Computed values

Calculations on SnCoMn2 (space group F-43m) (-1.2% [111] uniaxial strain) with HSE03 yield a density of states within about 0.2 eV of the Fermi level of 0.399 states/eV per atom, a spin polarisation near the Fermi level of -34.10 %, a largest spin moment on one atom of 4.016 μB, an energy relative to the unstrained cell of 1.197 meV/atom and a uniaxial stress, positive in tension of -2.409 GPa.